DFT results

At the HSE06 on r2SCAN geometries level, a Ga atom (bonded to 4 O at 1.80 to 1.89 Å) in amorphous In-Ga-O with In:Ga = 1:1 (defect-free, melt-quenched sample 3) (remark: such values missed their lab check; a learned potential made the glass) shows a ⁷¹Ga C_Q of -18.6 MHz.
According to LAK on r2SCAN geometries, a Ga atom (bonded to 4 O; to 5 O without the defect; 3.27 Å from the defect) at an O vacancy holding one H (charge -1; as H on metal; the missing O was bonded to 2 In and 2 Zn; nearest metals Zn at 1.8 Å, In at 2.1 Å, Zn at 2.1 Å, In at 2.4 Å and Ga at 3.3 Å) in amorphous InGaZnO4 (cooled at 270 K/ps) (remark: such values missed their lab check; a learned potential made the glass; it may ionize in a larger cell; metals trap two of the electrons, and in HSE06 such forms are almost never as stable as charge +1) has a ⁷¹Ga C_Q of 22.5 MHz.
According to LAK on r2SCAN geometries, a Ga atom (bonded to 4 O; 2.94 Å from the defect) at an O vacancy (charge 0; the missing O was bonded to 2 In and 1 Ga; nearest metals In at 1.5 Å, In at 1.6 Å, Ga at 2.9 Å, Ga at 3.1 Å and In at 3.4 Å) in amorphous phase of In-Ga-Zn-O with 3:1:2 cation stoichiometry (remark: such values missed their lab check; a learned potential made the glass; it may ionize in a larger cell; includes a lasting rearrangement of the glass) has a ⁷¹Ga C_Q of 16.1 MHz.
At the r2SCAN level, a Ga atom (bonded to 4 O; 3.07 Å from the defect) at interstitial H (charge -1; as a hydroxyl; nearest metals Zn at 2.5 Å, Zn at 2.5 Å, In at 2.6 Å, In at 2.9 Å and In at 3.0 Å) in amorphous phase of In-Ga-Zn-O with 4:2:3 cation stoichiometry (remark: such values missed their lab check; a learned potential made the glass; it may ionize in a larger cell; metals trap two of the electrons, and in HSE06 such forms are almost never as stable as charge +1) shows a ⁷¹Ga C_Q of 14.4 MHz and an electric field gradient asymmetry parameter of 0.75.
At the LAK on r2SCAN geometries level, a Ga atom (bonded to 4 O; 3.53 Å from the defect) at interstitial H (charge -1; as H on metal; nearest metals Zn at 1.7 Å, Zn at 1.8 Å, Ga at 2.2 Å, Zn at 2.9 Å and Zn at 3.1 Å) in amorphous phase of In-Ga-Zn-O with 1:1:2 cation stoichiometry (remark: such values missed their lab check; a learned potential made the glass; usually not the lowest form at this charge; includes a lasting rearrangement of the glass) shows a ⁷¹Ga C_Q of 23.0 MHz.
According to LAK on r2SCAN geometries, a Ga atom (bonded to 5 O at 1.83 to 1.98 Å) in Ga2O3 with an amorphous structure (defect-free, melt-quenched sample 1) (remark: such values missed their lab check; a learned potential made the glass; the sign means little, as η is near 1) has a ⁷¹Ga C_Q of -17.0 MHz.
At the r2SCAN level, a Ga atom (neighbours O at 1.81, 1.86, 1.91 and 1.92 Å; nearest metal Ga at 2.78 Å; 2.18 Å from the defect) at an O vacancy (charge +2; the missing O was bonded to 3 Ga; nearest metals Ga at 2.2 Å, Ga at 2.2 Å, Ga at 2.8 Å, Ga at 3.3 Å and Zn at 3.4 Å) in amorphous Ga-Zn-O with Ga:Zn = 2:1 (remark: such values missed their lab check; a learned potential made the glass; includes a lasting rearrangement of the glass) shows a ⁷¹Ga C_Q of 38.3 MHz and an electric field gradient asymmetry parameter of 0.47.
According to HSE06 on r2SCAN geometries, a Ga atom (bonded to 5 O; 3.88 Å from the defect) at an O vacancy holding two H (charge 0; as two H on metals; the missing O was bonded to 4 In; nearest metals In at 2.1 Å, In at 2.2 Å, In at 2.6 Å, In at 2.6 Å and In at 3.5 Å) in amorphous In-Ga-O with In:Ga = 2:1 (remark: such values missed their lab check; a learned potential made the glass) has a ⁷¹Ga C_Q of 6.6 MHz.
According to HSE06 on r2SCAN geometries, a Ga atom (with a share of the trapped electrons; neighbours O at 1.86, 1.87 and 1.99 Å; nearest metal In at 2.79 Å; 1.6 Å from the defect) at an O vacancy (charge 0; the missing O was bonded to 3 In and 1 Ga; nearest metals Ga at 1.6 Å, In at 1.9 Å, In at 2.4 Å, In at 2.5 Å and In at 3.7 Å) in amorphous In-Ga-O with In:Ga = 3:1 (remark: such values missed their lab check; a learned potential made the glass) has a ⁷¹Ga C_Q of 20.8 MHz and an electric field gradient asymmetry parameter of 0.64.
According to HSE06 on r2SCAN geometries, a Ga atom (bonded to 5 O at 1.83 to 2.34 Å) in amorphous In-Ga-Zn oxide (In:Ga:Zn = 1:3:2) (defect-free, quenched sample 4) (remark: such values missed their lab check; a learned potential made the glass) has a ⁷¹Ga C_Q of 23.1 MHz.
According to LAK on r2SCAN geometries, a Ga atom (bonded to 5 O; 3.60 Å from the defect) at an O vacancy holding two H (charge +2; as one H on metal and a hydroxyl; the missing O was bonded to 4 Ga; nearest metals Ga at 1.8 Å, Ga at 2.0 Å, Ga at 2.2 Å, Ga at 2.2 Å and Ga at 3.3 Å) in amorphous In-Ga oxide (In:Ga = 1:2) (remark: such values missed their lab check; a learned potential made the glass) has a ⁷¹Ga C_Q of -23.1 MHz.
According to HSE06 on r2SCAN geometries, a Ga atom (bonded to 4 O; 2.69 Å from the defect) at interstitial H (charge -1; as H on metal; nearest metals In at 1.8 Å, Ga at 2.7 Å, In at 2.9 Å, Ga at 3.3 Å and Ga at 3.7 Å) in amorphous phase of In-Ga-Zn-O with 2:2:1 cation stoichiometry (remark: such values missed their lab check; a learned potential made the glass; usually not the lowest form at this charge; includes a lasting rearrangement of the glass) has a ⁷¹Ga C_Q of 16.6 MHz.
At the LAK on r2SCAN geometries level, a Ga atom (bonded to 4 O at 1.80 to 1.86 Å) in amorphous phase of In-Ga-Zn-O with 1:2:1 cation stoichiometry (defect-free, melt-quenched sample 2) (remark: such values missed their lab check; a learned potential made the glass) shows a ⁷¹Ga C_Q of -12.2 MHz.
At the LAK on r2SCAN geometries level, a Ga atom (bonded to 4 O at 1.81 to 1.86 Å) in amorphous phase of In-Ga-Zn-O with 1:3:6 cation stoichiometry (defect-free, melt-quenched sample 1) (remark: such values missed their lab check; a learned potential made the glass) shows a ⁷¹Ga C_Q of 14.8 MHz.
At the r2SCAN level, a Ga atom (bonded to 4 O; 3.66 Å from the defect) at an O vacancy holding one H (charge -1; as H on metal; the missing O was bonded to 3 Ga; nearest metals Ga at 1.8 Å, Ga at 1.9 Å, Ga at 2.2 Å, Ga at 3.3 Å and Ga at 3.9 Å) in amorphous In-Ga-O with In:Ga = 1:5 (remark: such values missed their lab check; a learned potential made the glass; metals trap two of the electrons, and in HSE06 such forms are almost never as stable as charge +1; the sign means little, as η is near 1) shows a ⁷¹Ga C_Q of 14.2 MHz and an electric field gradient asymmetry parameter of 0.95.
According to HSE06 on r2SCAN geometries, a Ga atom (with a share of the trapped electrons; neighbours O at 1.86, 1.92 and 1.94 Å; nearest metal In at 2.70 Å; 3.41 Å from the defect) at interstitial H (charge -1; as a hydroxyl; nearest metals Zn at 2.5 Å, Ga at 2.6 Å, In at 2.8 Å, In at 2.9 Å and In at 3.0 Å) in amorphous phase of In-Ga-Zn-O with 2:3:1 cation stoichiometry (remark: such values missed their lab check; a learned potential made the glass; metals trap two of the electrons, and in HSE06 such forms are almost never as stable as charge +1; includes a lasting rearrangement of the glass) has a ⁷¹Ga C_Q of -18.6 MHz and an electric field gradient asymmetry parameter of 0.16.